First-principles data

We ran r²SCAN on HfZrH$_{2}$ (space group No. 47) and found that its highest Γ-point phonon frequency without LO–TO splitting is 1347 cm-1, its lowest optical phonon frequency is 131 cm-1 and its frequency ω for in-phase motion of hydrogen and its periodic copies is 1259 cm-1. We ran PBEsol on PdCuZn (space group Cmmm) and found that its room-temperature resistivity is 4.5 uOhm cm. When ThZn$_{2}$ (space group No. 194) is calculated with r²SCAN, the enthalpy of formation is -0.32 eV per atom. When K3NbSe4 (space group I-43m) is calculated with HSE06, the magnetization M is 0.00 μB per atom. When HgCN$_{2}$ (space group No. 14) is calculated with r2SCAN+D4, the theoretical density is 6.53 g/cc and the decomposition energy ΔE$_{d}$ (compound minus competing phases) is 434 meV/atom. When CaZn$_{2}$AsP (space group No. 10) is calculated with r²SCAN, the largest principal effective mass of holes is 0.64 m0, the energy separation between the highest and second-highest valence bands at the VBM k-point is 0.02 eV, the minimum energy separation to the next conduction band for states near the CBM is 0.09 eV, the minimum splitting between the top two valence bands near the VBM is 0.00 eV and the max(⟨m$_{e}$*⟩, ⟨m$_{h}$*⟩) is 0.37 m0. We ran r²SCAN on LiAsTe$_{2}$ (space group No. 227) and found that its theoretical density is 5.46 g/cc, its decomposition energy ΔE$_{d}$ (compound minus competing phases) is 70 meV/atom and its crystal binding energy relative to isolated atoms is 2.63 eV per atom. We ran r2SCAN+rVV10 on SCl$_{4}$ (space group No. 65) and found that its volume per atom is 22.6 Å³/atom. We ran r²SCAN on ScNiAl$_{2}$ (space group No. 63) and found that its theoretical density is 4.15 g/cc, its decomposition energy ΔE$_{d}$ (compound minus competing phases) is -51 meV/atom, its crystal binding energy relative to isolated atoms is 4.65 eV per atom and its D(E$_{F}$) is 0.40 per eV per atom. We ran HSE06+D3 on NbS$_{2}$Br$_{2}$ (space group No. 12) and found that its volume per atom is 22.9 Å³/atom. We ran r2SCAN+U on CuFe$_{3}$O$_{6}$ (space group No. 12) and found that its magnetization M is 1.30 μB per atom. We ran r2SCAN+rVV10 on Tl$_{2}$MgCl$_{2}$F$_{2}$ (space group No. 139) and found that its enthalpy of formation is -2.21 eV per atom.